First-principles data

orthorhombic Al3Ir2La (Cmcm), (110)-oriented surface, 6.2 Å thick film by DFT (PBEsol) → electron work function 3.5 eV
CoNi, (001) thin film, approximately 8 Å in thickness, {10-11}-oriented in the parent hexagonal frame, iridium in place of the outermost cobalt by vdW-DF → electron work function 5.3 eV
Cu2MgSc, (10-10) thin film, slab thickness of about 11 Å, surface indexed in the ordered cell by r2SCAN meta-GGA → electron work function 3.7 eV
InLaSr, (10-10) thin film, thickness: approx. 10 Å by TASK → electron work function 2.8 eV